Calculated properties

Q: What does r2SCAN, of the electrons alone, at long wavelengths give for Sr2BiScO6 (R-3)?
A: The RI is 2.100 and the optical anisotropy Δn is 0.023.

Task: estimate the r2SCAN, of the electrons alone, at long wavelengths result for ScAlCO (P63mc).
Answer: RI 2.649 and optical anisotropy Δn 0.399

Task: estimate the r2SCAN, of the electrons alone, at long wavelengths result for sodium cyanate (NaOCN) (R3m).
Answer: RI 1.463 and optical anisotropy Δn 0.244
Experimentally, NaOCN (R3m) has a refractive index of 1.627 (F5_1 type, at 589 nm, along c).

Task: estimate the r2SCAN, of the electrons alone, at long wavelengths result for NaI2O4F3 (C2/m).
Answer: RI 1.746 and optical anisotropy Δn 0.223